{"formula": "MgAl3Si8", "sg": "R-3m", "xc": "WC", "heat of formation [eV atom⁻¹]": 0.15}
{"formula": "ScTaN2O", "sg": "Cmmm, orthorhombic", "xc": "r2SCAN", "heat of formation [eV atom⁻¹]": -2.13}
{"formula": "InSb (indium antimonide)", "xc": "r2SCAN", "remark": "doubtful: it includes the strain energy of another functional's geometry", "heat of formation [eV atom⁻¹]": -0.24, "experiment": "formation enthalpy = -30.5 kJ/mol (298.15 K)"}
{"formula": "TlInS2 (thallium indium disulfide)", "sg": "I222, orthorhombic", "xc": "PBEsol", "heat of formation [eV atom⁻¹]": -0.33}
{"formula": "Mg2SnGeO4", "sg": "Pm", "xc": "PBE", "heat of formation [eV atom⁻¹]": -1.78}
{"formula": "GaB2N3", "sg": "Imm2, orthorhombic", "xc": "PET-OMat-S (machine-learned potential)", "heat of formation [eV atom⁻¹]": -0.79}
{"formula": "Be2YTaSi2", "sg": "P-3m1", "xc": "PBEsol", "heat of formation [eV atom⁻¹]": -0.55}
{"formula": "ZrGe2SiO8", "sg": "Cmmm, orthorhombic", "xc": "r2SCAN", "heat of formation [eV atom⁻¹]": -2.48}
{"formula": "alpha-tin monoxide", "case": "freestanding sheet, 1 layer", "xc": "rev-vdW-DF2", "remark": "doubtful: it includes the strain energy of another functional's geometry", "heat of formation [eV atom⁻¹]": -1.40}
{"formula": "Na2CaV4O12", "sg": "P4/nbm", "xc": "PBEsol", "heat of formation [eV atom⁻¹]": -2.52}
{"formula": "Mn3FeCo4B4", "sg": "Amm2", "xc": "PBE", "remark": "doubtful: it includes the strain energy of another functional's geometry", "heat of formation [eV atom⁻¹]": -0.30}
{"formula": "ordered AlSb0.25As0.75", "sg": "P-43m, cubic", "xc": "PBEsol", "heat of formation [eV atom⁻¹]": -0.33}
{"formula": "ZnAg3", "sg": "P63/mmc", "xc": "PET-OMAD-S (machine-learned potential)", "heat of formation [eV atom⁻¹]": -0.04}
{"formula": "GeBiSbTe4", "sg": "C2/m, monoclinic", "xc": "PBEsol", "heat of formation [eV atom⁻¹]": -0.02}
{"formula": "MgZnO2", "sg": "Pmc21", "xc": "optB88-vdW", "remark": "doubtful: it includes the strain energy of another functional's geometry", "heat of formation [eV atom⁻¹]": -2.36}
{"formula": "ordered Cd0.6Zn0.4Te", "sg": "Imm2, orthorhombic", "xc": "PET-OMat-S (machine-learned potential)", "heat of formation [eV atom⁻¹]": -0.46}
{"formula": "ordered Hf0.5Zr0.5O2", "sg": "Pban, orthorhombic", "xc": "MACE-MPA-0 (machine-learned potential)", "heat of formation [eV atom⁻¹]": -3.59}
{"formula": "In2TeSe", "case": "sheet", "xc": "r2SCAN", "heat of formation [eV atom⁻¹]": -0.55}
{"formula": "InW3", "sg": "Fm-3m, cubic", "xc": "PBE", "heat of formation [eV atom⁻¹]": 0.61}
{"formula": "Hf7TaC5", "sg": "Cm, monoclinic", "xc": "MACE-MPA-0 (machine-learned potential)", "heat of formation [eV atom⁻¹]": -0.79}
{"formula": "GeSc2Te4", "sg": "I-4m2, tetragonal", "xc": "PBEsol", "remark": "doubtful: it includes the strain energy of another functional's geometry", "heat of formation [eV atom⁻¹]": -0.81}
{"formula": "Pt4Al3Ge", "sg": "R3", "xc": "PBE", "remark": "doubtful: it includes the strain energy of another functional's geometry", "heat of formation [eV atom⁻¹]": -0.82}
{"formula": "GaAl5", "sg": "C2/m, monoclinic", "xc": "MACE-MPA-0 (machine-learned potential)", "heat of formation [eV atom⁻¹]": 0.01}
{"formula": "Na6ZnGa2", "sg": "C2/m, monoclinic", "xc": "r²SCAN+D3(BJ)", "remark": "doubtful: it includes the strain energy of another functional's geometry", "heat of formation [eV atom⁻¹]": -0.04}